Compound	Symmetry	Case	observed	Theory	Vacuum work function [eV]
orthorhombic Ti₂HfCN₂	Imm2	(010) surface plane, 6.5 Å thick film	-	BLYP	2.52
rhombohedral HfZrN₂	R-3m	(10-10) surface plane, 5.5 Å thick film	-	PBEsol	3.94
EuGe2-type calcium disilicide	P-3m1	(11-20) surface plane, 7.7 Å thick film	-	LDA	4.07
tetragonal yttrium oxytelluride	I4/mmm	(100) surface plane, 9.7 Å thick film	-	PBEsol	3.40
orthorhombic SrCu₂O₃	Cmmm	(100) surface plane, 9.8 Å thick film	-	WC	4.15
hcp Cu	P63/mmc	(0001) surface, 12.6 Å film	Cu (Fm-3m): work function = 4.46 eV (mean of literature values, contact potential)	r²SCAN	4.80
Nb4AlTe8	F-43m	(001) surface, 16.9 Å film	-	revPBE	4.68
tetragonal gallium bismuthide	P4/nmm	(001) surface plane, 18.8 Å thick film	-	PBEsol	4.39
CuPt-ordered Ga2AsSb	R3m	(11-20) surface, 6.2 Å film	-	PBEsol	4.78
tetragonal YPtGa₃	I-4m2	(100) surface plane, 4.1 Å thick film	-	PBE	4.21
tetragonal TiNbO₄	I-4m2	(100) surface plane, 7.8 Å thick film	-	PBEsol	3.81
Ti	-	(0001) film, about 12 Å thick, with Al for the outermost Ti	-	PBEsol	4.55